Formula  Symmetry  System  Method  Result
orthorhombic RbLiO  Pnma, No. 62  -  DD-r2SCANH with spin-orbit coupling  offset of the lowest direct gap above the band gap computed with DD-r²SCANH 0.06 eV
surface of H3C–Si(O)(O)–Si–OCH3 dimers at a strain of +1%  -  -  VASP (PBE, half hole)  ΔBE(O 1s) -0.07 eV; Si 2p CLS (left atom) 2.21 eV
Pd3Ag2S  P4132  (100) surface  r2SCAN  r2SCAN molecular adsorption energy of H2 -0.61 eV
monoclinic TlBaOBr  C2/m, No. 12  -  an optimally tuned hybrid with spin-orbit coupling  computed electronic band gap 3.46 eV
cerium-doped {Lu10Y2}[Sc8](Al12)O48 garnet  -  -  VASP (LDA)  emitted photon energy 2.590 eV; vibrational linewidth at 300 K 219 meV
orthorhombic SrMg2Pd  Cmcm, No. 63  -  r2SCAN+rVV10  mass density 4.02 g/cc; decomposition energy (negative if stable) -13 meV/atom; atomisation energy per atom 2.93 eV/atom; density of states at the Fermi energy 0.60 per eV per atom
HfO2: polar orthorhombic HfO2 with 1 C, 1 Ti and 1 H added, and 1 Hf removed, in charge state +1, structure e29bd9  -  -  Ours   (PBEsol)  E − E_start 0.46 eV
tetragonal Zn4SiTe6  P-42m, No. 111  -  r2SCAN+rVV10  enthalpy of formation -0.39 eV/atom
tetragonal TaSiSb  P4/nmm, No. 129  compare: mixture  RPBE against the same mixture  RPBE formation energy with respect to the mixture of competing phases 93 meV/atom
K2Zn3S4  Ibam  -  r2SCAN  V/N 22.8 Å^3/atom
LiCaH3  R-3c  -  r2SCAN  enthalpy of formation -0.57 eV/atom
Si: silicon with 2 Si and 1 Sn added, structure a6ded5  -  -  Ours   (PBEsol)  E − E_start -0.30 eV